We ran TASK on r2SCAN geometries on Be-doped Si<sub>3</sub>Ge (P-4m2, 6.25% of Ge sites substituted, 7.5×10²⁰ cm⁻³) (ordered alloy, periodic array of neutral dopants, at the undoped r2SCAN lattice, no spin-orbit coupling) (remark: the same calculation in HSE06 missed its lab check) and found that its optical effective mass along c (undoped host with as many holes in rigid bands) is 0.344 m_e and its optical effective mass perpendicular to c (undoped host with as many holes in rigid bands) is 0.343 m_e.

We ran HSE06 on r2SCAN geometries on P6_3mc InN with a substitutional S_N concentration of 8.9×10²⁰ cm⁻³ (2.78% of N sites) (periodic array of neutral dopants, at the undoped r2SCAN lattice, no spin-orbit coupling) (remark: this method missed its lab check) and found that its optical effective mass along c (undoped host with as many electrons in rigid bands) is 0.361 m_e and its optical effective mass perpendicular to c (undoped host with as many electrons in rigid bands) is 0.396 m_e.

We ran r2SCAN on Zn2SnO4 (P4122) with Mo on 6.25% of the Zn sites (1.5×10²¹ cm⁻³) (periodic array of neutral dopants, site beside 6 O, at the undoped r2SCAN lattice, no spin-orbit coupling) (remark: the same calculation in HSE06 missed its lab check) and found that its optical effective mass along c (undoped host with as many electrons in rigid bands) is 0.465 m_e and its optical effective mass perpendicular to c (undoped host with as many electrons in rigid bands) is 0.474 m_e.

We ran TASK on r2SCAN geometries on ZnO:Ge (P63mc, [Ge] = 1.2×10²¹ cm⁻³, 2.78% of Zn sites) (periodic array of neutral dopants, at the undoped r2SCAN lattice, site symmetry 3m, no spin-orbit coupling) (remark: the same calculation in HSE06 missed its lab check; another form is close in energy, and other methods may prefer it) and found that its optical effective mass along c (undoped host with as many electrons in rigid bands) is 0.528 m_e and its optical effective mass perpendicular to c (undoped host with as many electrons in rigid bands) is 0.550 m_e.